DFT results

ωB97M-V/C-PCM//B3LYP-D4 with no outer waters and a literature proton hydration energy predicts that the dissociation of aqueous [Ta(C6H4O2)(OH)3(H2O)] into H⁺ and [TaO(C6H4O2)(OH)2(H2O)]⁻ (ligand, in any protonation state: catecholate) (remark: the same calculation in ωB97M-V/SMD missed its lab check) has a pKa (25 °C) of 4.8. ωB97M-V/SMD//B3LYP-D4 with no outer waters and a literature proton hydration energy predicts that [Co(C2H7NO)(H2O)4]2+ = [Co(C2H7NO)(OH)(H2O)3]+ + H+ (aqueous) (ligand, in any protonation state: ethanolamine) (remark: this method missed its lab check; the method's mean absolute error on like measurements is 4.1 log units) has a pKa (25 °C) of 8.5 and a ΔrG° at 25 °C of 48.7 kJ mol⁻¹. r2SCAN-D4/SMD//B3LYP-D4 with no outer waters and a literature proton hydration energy gives the aqueous equilibrium [Ga(C5H7O2)(H2O)4]²⁺ ⇌ [Ga(C5H7O2)(OH)(H2O)3]⁺ + H⁺ (ligand, in any protonation state: acetylacetonate) (remark: the same calculation in ωB97M-V/SMD missed its lab check; the method's mean absolute error on like measurements is 4.0 log units) a pKa (25 °C) of -0.3. LC-ωPBE-D3(BJ)/SMD//B3LYP-D4 with no outer waters and a literature proton hydration energy predicts that the aqueous equilibrium C3H5N2⁺ ⇌ C3H4N2 + H⁺ (ligand, in any protonation state: pyrazole) (remark: the same calculation in ωB97M-V/SMD missed its lab check; the method's mean absolute error on like measurements is 3.8 log units) has a pKa (25 °C) of 2.4. r2SCAN-D4/SMD//B3LYP-D4 with 12 explicit outer waters gives [Cr(HO2)(H2O)5]2+ = [Cr(HO2)(OH)(H2O)4]+ + H+ (aqueous) (ligand, in any protonation state: peroxide) (remark: the same calculation in ωB97M-V/SMD missed its lab check; the method's mean absolute error on like measurements is 2.6 log units) a pKa (25 °C) of -0.1. LC-ωPBE-D3(BJ)/SMD//B3LYP-D4 with no outer waters and a literature proton hydration energy gives the aqueous deprotonation reaction [Fe(OH)2(H2O)4]⁺ → [Fe(OH)3(H2O)3] + H⁺ (remark: the same calculation in ωB97M-V/SMD missed its lab check; the method's mean absolute error on like measurements is 4.1 log units) a pKa (25 °C) of 7.8. PBE0-D3(BJ)/SMD//B3LYP-D4 with no outer waters and a literature proton hydration energy gives the aqueous equilibrium [NbO(C2H4NO2)(OH)2(H2O)] ⇌ [NbO(C2H4NO2)(OH)3]⁻ + H⁺ (ligand, in any protonation state: glycinate) (remark: the same calculation in ωB97M-V/SMD missed its lab check; the method's mean absolute error on like measurements is 4.1 log units) a pKa (25 °C) of 9.8. ωB97M-V/SMD//B3LYP-D4 with 12 explicit outer waters gives the aqueous equilibrium C4H15N3²⁺ ⇌ C4H14N3⁺ + H⁺ (ligand, in any protonation state: diethylenetriamine) (remark: the method's mean absolute error on like measurements is 1.1 log units) a pKa (25 °C) of 8.5 and a ΔrG° at 25 °C of 48.8 kJ mol⁻¹. ωB97M-V/SMD//B3LYP-D4 with no outer waters and a literature proton hydration energy gives the dissociation equilibrium [BiCl(H2O)7]²⁺ ⇄ H⁺ + [BiCl(OH)(H2O)4]⁺ + 2 H2O in aqueous medium (remark: this method missed its lab check; the method's mean absolute error on like measurements is 4.1 log units) a pKa (25 °C) of -1.7 and a ΔrG° at 25 °C of -9.6 kJ mol⁻¹. ωB97M-V/SMD//B3LYP-D4 with no outer waters and a literature proton hydration energy predicts that the dissociation of aqueous [Sb(C6H4O2)(OH)(H2O)] into H⁺ and [Sb(C6H4O2)(OH)2]⁻ (ligand, in any protonation state: catecholate) (remark: this method missed its lab check; the method's mean absolute error on like measurements is 4.1 log units) has a pKa (25 °C) of 6.7 and a ΔrG° at 25 °C of 38.4 kJ mol⁻¹. PBE0-D3(BJ)/SMD//B3LYP-D4 with 12 explicit outer waters gives H⁺ dissociation from aqueous [Ni(C6H5O7)(H2O)3]⁻ to form [Ni(C6H5O7)(OH)(H2O)2]²⁻ (ligand, in any protonation state: citrate) (remark: the same calculation in ωB97M-V/SMD missed its lab check; the method's mean absolute error on like measurements is 2.2 log units) a pKa (25 °C) of 8.7. ωB97M-V/SMD//B3LYP-D4 with 12 explicit outer waters plus a DLPNO-CCSD(T) correction found without them predicts that the dissociation of aqueous [Hf(H3SiO4)(OH)3(H2O)2] into H⁺ and [Hf(H3SiO4)(OH)4(H2O)]⁻ (ligand, in any protonation state: silicate) (remark: the same calculation in ωB97M-V/SMD missed its lab check; the method's mean absolute error on like measurements is 1.9 log units) has a pKa (25 °C) of 5.8. ωB97M-V/SMD//B3LYP-D4 with 12 explicit outer waters predicts that the dissociation of aqueous [RuO(OH)4] into H⁺ and [RuO3(OH)(H2O)]⁻ (remark: this method missed its lab check; the method's mean absolute error on like measurements is 1.6 log units; a structure keeps a stray imaginary mode) has a pKa (25 °C) of 4.6 and a ΔrG° at 25 °C of 26.1 kJ mol⁻¹. PBE0-D3(BJ)/SMD//B3LYP-D4 with 12 explicit outer waters gives the aqueous deprotonation reaction [Ga(C3H2O4)(H2O)4]⁺ → [Ga(C3H2O4)(OH)(H2O)3] + H⁺ (ligand, in any protonation state: malonate) (remark: the same calculation in ωB97M-V/SMD missed its lab check; the method's mean absolute error on like measurements is 2.2 log units) a pKa (25 °C) of 4.5. ωB97M-V/SMD//B3LYP-D4 with 12 explicit outer waters gives the aqueous equilibrium [TaOF3(OH)(H2O)]⁻ ⇌ [TaOF3(OH)2]²⁻ + H⁺ (remark: this method missed its lab check; the method's mean absolute error on like measurements is 1.6 log units) a pKa (25 °C) of 8.7 and a ΔrG° at 25 °C of 49.9 kJ mol⁻¹. PBE0-D3(BJ)/SMD//B3LYP-D4 with 12 explicit outer waters predicts that the aqueous-phase deprotonation step [CuF2(H2O)4] → [CuF2(OH)(H2O)2]⁻ + H2O + H⁺ (remark: the same calculation in ωB97M-V/SMD missed its lab check; the method's mean absolute error on like measurements is 2.2 log units; a structure keeps a stray imaginary mode) has a pKa (25 °C) of 5.2. ωB97M-V/SMD//B3LYP-D4 with 12 explicit outer waters predicts that H⁺ dissociation from aqueous [WO2(O2)(OH)]⁻ to form [WO3(O2)]²⁻ (ligand, in any protonation state: peroxide) (remark: this method missed its lab check; the method's mean absolute error on like measurements is 1.6 log units) has a pKa (25 °C) of 5.5 and a ΔrG° at 25 °C of 31.6 kJ mol⁻¹. ωB97M-V/SMD//B3LYP-D4 with no outer waters and a literature proton hydration energy gives the deprotonation of aqueous C5H8NO4⁻ to give C5H7NO4²⁻ and H⁺ (ligand, in any protonation state: L-glutamate) (remark: this method missed its lab check; the method's mean absolute error on like measurements is 3.0 log units) a pKa (25 °C) of 12.6 and a ΔrG° at 25 °C of 71.9 kJ mol⁻¹. DLPNO-CCSD(T)/CBS//B3LYP-D4 plus ωB97M-V/SMD solvation with no outer waters and a literature proton hydration energy gives the aqueous equilibrium [Hf(C2H3O2)(OH)3(H2O)2] ⇌ [Hf(C2H3O2)(OH)4(H2O)]⁻ + H⁺ (ligand, in any protonation state: acetate) (remark: the same calculation in ωB97M-V/SMD missed its lab check; the method's mean absolute error on like measurements is 4.4 log units) a pKa (25 °C) of 8.1. LC-ωPBE-D3(BJ)/SMD//B3LYP-D4 with no outer waters and a literature proton hydration energy predicts that the aqueous equilibrium HBr ⇌ Br⁻ + H⁺ (remark: the same calculation in ωB97M-V/SMD missed its lab check; the method's mean absolute error on like measurements is 3.8 log units) has a pKa (25 °C) of -2.7. LC-ωPBE-D3(BJ)/SMD//B3LYP-D4 with no outer waters and a literature proton hydration energy gives the dissociation of protonated C3H7NO2 in water (C3H8NO2⁺ ⇌ C3H7NO2 + H⁺) (ligand, in any protonation state: L-alaninate) (remark: the same calculation in ωB97M-V/SMD missed its lab check; the method's mean absolute error on like measurements is 3.8 log units) a pKa (25 °C) of 3.6. r2SCAN-D4/SMD//B3LYP-D4 with no outer waters and a literature proton hydration energy gives the aqueous equilibrium [Zn(C2H5O7P2)(H2O)4]⁻ ⇌ [Zn(C2H4O7P2)(H2O)3]²⁻ + H2O + H⁺ (ligand, in any protonation state: 1-hydroxyethane-1,1-diphosphonate) (remark: the same calculation in ωB97M-V/SMD missed its lab check; the method's mean absolute error on like measurements is 4.0 log units) a pKa (25 °C) of 10.8. PBE0-D3(BJ)/SMD//B3LYP-D4 with no outer waters and a literature proton hydration energy gives H⁺ dissociation from aqueous [MoO3(H3SiO4)]⁻ to form [MoO3(H2SiO4)]²⁻ (ligand, in any protonation state: silicate) (remark: the same calculation in ωB97M-V/SMD missed its lab check; the method's mean absolute error on like measurements is 4.1 log units) a pKa (25 °C) of 15.9. PBE0-D3(BJ)/SMD//B3LYP-D4 with no outer waters and a literature proton hydration energy gives the reaction [Pb(NO3)(H2O)4]⁺ ⇌ [Pb(NO3)(OH)(H2O)2] + H2O + H⁺ in aqueous solution (ligand, in any protonation state: nitrate) (remark: the same calculation in ωB97M-V/SMD missed its lab check; the method's mean absolute error on like measurements is 4.1 log units) a pKa (25 °C) of 6.4. ωB97M-V/SMD//B3LYP-D4 with 12 explicit outer waters plus a DLPNO-CCSD(T) correction found without them gives the aqueous equilibrium HCl ⇌ Cl⁻ + H⁺ (remark: the method's mean absolute error on like measurements is 1.0 log units; a species often fell apart among outer waters) a pKa (25 °C) of -5.8. ωB97M-V/SMD//B3LYP-D4 with 12 explicit outer waters predicts that the aqueous deprotonation reaction [Ni(C6H5O2)(H2O)4]⁺ → [Ni(C6H4O2)(H2O)4] + H⁺ (ligand, in any protonation state: catecholate) (remark: this method missed its lab check; the method's mean absolute error on like measurements is 1.6 log units) has a pKa (25 °C) of 3.5 and a ΔrG° at 25 °C of 20.1 kJ mol⁻¹. ωB97M-V/SMD//B3LYP-D4 with no outer waters and a literature proton hydration energy predicts that the dissociation of aqueous [PdCl2(H2O)2] into H⁺ and [PdCl2(OH)(H2O)]⁻ (remark: this method missed its lab check; the method's mean absolute error on like measurements is 4.1 log units) has a pKa (25 °C) of 5.0 and a ΔrG° at 25 °C of 28.5 kJ mol⁻¹. ωB97M-V/C-PCM//B3LYP-D4 with no outer waters and a literature proton hydration energy gives H⁺ dissociation from aqueous [TeOF3(OH)2]⁻ to form [TeO2F3(OH)]²⁻ (remark: the same calculation in ωB97M-V/SMD missed its lab check) a pKa (25 °C) of 11.2. r2SCAN-D4/SMD//B3LYP-D4 with no outer waters and a literature proton hydration energy gives the aqueous-phase deprotonation step [MoO2(OH)2(H2O)] → [MoO3(OH)]⁻ + H2O + H⁺ (remark: the same calculation in ωB97M-V/SMD missed its lab check; the method's mean absolute error on like measurements is 4.0 log units) a pKa (25 °C) of -0.9. ωB97M-V/C-PCM//B3LYP-D4 with no outer waters and a literature proton hydration energy gives the aqueous equilibrium C3H12N2²⁺ ⇌ C3H11N2⁺ + H⁺ (ligand, in any protonation state: 1,3-diaminopropane) (remark: the same calculation in ωB97M-V/SMD missed its lab check) a pKa (25 °C) of 2.5. r2SCAN-D4/SMD//B3LYP-D4 with 12 explicit outer waters predicts that the dissociation of [Fe(NH3)2(H2O)4]³⁺ into [Fe(NH3)2(OH)(H2O)3]²⁺ and H⁺ in water (remark: the same calculation in ωB97M-V/SMD missed its lab check; the method's mean absolute error on like measurements is 2.6 log units) has a pKa (25 °C) of 2.3. ωB97M-V/SMD//B3LYP-D4 with 12 explicit outer waters gives the dissociation C5H2F6O2 ⇌ C5HF6O2⁻ + H⁺ in water (ligand, in any protonation state: hexafluoroacetylacetonate) (remark: the method's mean absolute error on like measurements is 1.1 log units) a pKa (25 °C) of -2.1 and a ΔrG° at 25 °C of -12.1 kJ mol⁻¹.